r²SCAN gives a normal Si-Si bond close to the Si(110)/SiO2 interface in model 2 (1.9 Å into the Si from interface 2, at a site bonded to 1 O + 3 Si) (remark: one site in one model; shallow levels aren't counted) a stable defect charge state q from VBM to CBM of Si of 0.00 e.

HISS predicts that an O vacancy near the interface of La-doped HfO2/SiO2 on Si(001) (0.2 Å into the amorphous HfO2 from interface 2, the first interface of SiO2 with HfO2) (remark: one site in one model; shallow levels aren't counted; includes a wider rearrangement of the stack; a lower structure may be missing) has a stable defect charge state q from VBM to CBM of Si of 2 e.

HISS predicts that an N dangling bond (backed by two Si) with S in place of the N near the interface of Si4O5N2 on Si(001) (4.5 Å into the amorphous Si4O5N2 from interface 2) (remark: one site in one model; shallow levels aren't counted) has a stable defect charge state q from VBM to CBM of Si of 0.00 e.

r²SCAN gives a complex of hydrogen with a Si dangling bond (back-bonded to 2 Si + 1 O) in the near-interface region of Al2O3 on Si(001) (0.6 Å into the Si from interface 1, the upper (001) face of Si against Al2O3) (remark: one site in one model; shallow levels aren't counted; a lower structure may be missing) a stable defect charge state q from VBM to CBM of Si of 0.00 e.